Simulation summary

amorphous InGaZnO4 (cooled at 3 K/ps), O atom (bonded to 4 In; 3.32 Å from the defect) at interstitial H (charge +1; as a hydroxyl; nearest metals Ga at 2.5 Å, Ga at 2.6 Å, In at 2.6 Å, In at 2.7 Å and In at 2.7 Å) by r²SCAN (remark: such values missed their lab check; a learned potential made the glass) → ¹⁷O quadrupole coupling C_Q (eQV_zz/h) 1.92 MHz, η (EFG) 0.27